First-principles data

bare W(110), surface W atom (bonded to 2 H and 10 W; level with the adsorbate-free surface's top heavy atom) beside the adsorbed product of the step H2 → H* + H* (H2 dissociates at a bond to H), coverage 0.88 per nm² / r2SCAN ΔSCF on r2SCAN+rVV10 geometries (remark: its lab check passed, but had no case like this; the product may have lower forms) / W 4f7/2 binding energy (referenced to the Fermi level, calibrated to one measured line) 31.26 eV / tungsten 4f7/2 core-electron binding energy shift (ΔCEBE) from the same level in the substrate -0.14 eV / W 4f7/2 BE shift from the substrate line (initial-state part only) -0.03 eV / final-state contribution to the W 4f7/2 core-level shift relative to the substrate peak -0.11 eV